Calculated properties

cubic SrTiO3 [Pm-3m], K on Ti's site by r²SCAN → Bader charge of the K atom in charge state -1 0.78 e, Bader charge of the K atom in charge state -3 0.75 e